Calculated properties

r²SCAN run on Ti5Ta3N4 (P4mm) finished: electronic density of states near the Fermi level (within about 0.4 eV) = 0.635 states/eV per atom
BEEF-vdW run on Ta3CrAl2C2 (P3m1), neutral Al-on-Ta antisite (site 3 of 3), 32-atom cell finished: electronic density of states near the Fermi level (within about 0.4 eV) = 0.459 states/eV per atom
HSE run on Mg2Ni3B (R-3m), Pt atom occupying a Ni lattice site (PtNi), 1 in every 12 substituted finished: energy of substitution = -1.14 eV
DFT-LDA run on Ti2V2Mn (101) (I4/mmm), 11.8 Å slab finished: electronic density of states near the Fermi level (within about 0.2 eV) = 1.287 states/eV per atom
HSE run on LaNi2Zn5 (010) (Immm), 7.2 Å slab (remark: doubtful: it includes the strain energy of another functional's geometry) finished: surface energy γ = 1.17 J/m2
HSEsol run on Ru2Pt3 (10-11) (R-3m), 7.0 Å slab finished: calculated bandgap = 0.00 eV
r2SCAN+SOC run on Sr2AuAl (11-20) (R3m), 6.7 Å slab (remark: doubtful: it includes the strain energy of another functional's geometry) finished: surface energy γ = 0.68 J/m2
r²SCAN run on LaAlGe2 (001) (Cmcm), 9.4 Å slab (remark: doubtful) finished: electronic density of states near the Fermi level (within about 0.2 eV) = 0.265 states/eV per atom